Simulation summary

compound; space group; system; theory; result
Pt3Cu4(100) surface; C2/m; slab thickness = 10.4 Å; r²SCAN; "mean nearest-neighbor separation 2.554 Å; separation of the film's two opposite outermost atomic planes 9.463 Å; minimum nearest-neighbour distance 2.526 Å"
Li2BaAs2(100) surface; I4/mmm; slab thickness = 11.2 Å; r²SCAN; electron affinity (EA) 2.1 eV